Simulation summary

Calculations on Li2ZnSi (F-43m) with SCAN yield an electron effective mass m* of 0.40 m0.
With DFT (PBEsol), we obtain for Ni₂CuAuSn₈ (I4/mmm) a bulk modulus B of 85 GPa.
Calculations on InGa₃Al₂As₆ (Pmm2) with DFT (PBEsol) yield a theoretical band gap of 0.49 eV.
Calculations on MgY₂Li (P4mm) with DFT (r2SCAN) yield a formation energy from the elements of 0.02 eV per atom.
Calculations on Pb₄CdS₅ (R3̄m) with DFT (PBEsol) yield an atomic volume of 24.4 A^3/atom.
Calculations on Ga2SeS (R3m) (+2% biaxial strain in the (0001) plane, other dimensions held) with r²SCAN+D3(BJ) yield a strain energy of 7.189 meV per atom and an average in-plane stress (tensile positive) of 2.574 GPa.
With hybrid DFT (HSE06), we obtain for Ge₄C (R3m) (+3% equibiaxial strain in (0001), other strain components zero) a density of states within about 0.2 eV of the Fermi energy of 0.070 states/eV per atom, a strain energy of 21.02 meV per atom and an average in-plane stress (tensile positive) of 5.697 GPa.
Calculations on MoGaO3 (P21/m) with r²SCAN+rVV10 (remark: not the ground state) yield an atomic volume of 12.7 A^3/atom.
Calculations on ScZrIr2 (Fm-3m) with DFT (PBEsol) (remark: without LO-TO splitting) yield a maximum zone-center phonon frequency (no LO-TO splitting) of 257 1/cm.
Calculations on Sc₂Co₅NiB₄ (Cmmm) with r²SCAN+rVV10 yield an atomic volume of 10.0 A^3/atom.
Calculations on BaCu₂In (R3̄m) with optB88-vdW yield a formation energy from the elements of -0.20 eV per atom.
Calculations on Bi₃SbO₂Se₄ (Cm) with evGW@r²SCAN yield a theoretical band gap of 1.56 eV.
With PET-OMAD-S (machine-learned potential), we obtain for Na₂InGaS₄ (I4̄) a formation energy from the elements of -0.91 eV per atom.
With DFT (r2SCAN), we obtain for Mg₂HfO₄ (C2/m) a theoretical band gap of 4.49 eV.
Calculations on dolomite-type SrMgC₂O₆ with PBEsol+D3(BJ) (remark: doubtful: it includes the strain energy of another functional's geometry) yield a formation energy from the elements of -2.27 eV per atom.
Calculations on GaBNP (P3m1) with DFT (r2SCAN) yield a theoretical band gap of 0.00 eV.